Calculated properties

Compound  Case  Theory  Remark  O K-edge absorption cross section at the 1st of 4 peaks [Mb]  Absolute height of the 2nd of 4 peaks in the oxygen K-edge absorption spectrum [Mb]  σ_peak (O K-edge XAS, peak 3 of 4) [Mb]  Photoabsorption cross-section σ at O K-edge peak 4 of 4 [Mb]
a-InGaZnO4 obtained at a quenching rate of 270 K ps⁻¹  O atom (neighbours Zn at 1.89 Å (which has 4 O), Zn at 1.94 Å (4 O), Zn at 2.08 Å (5 O), In at 2.11 Å (6 O)), defect-free, quenched sample 7, 1 eV broadening, energy scale calibrated to ZnO's measured peak  LAK with a full core hole on r2SCAN geometries  not checked against measurements; a learned potential made the glass  0.83  0.76  0.95  0.46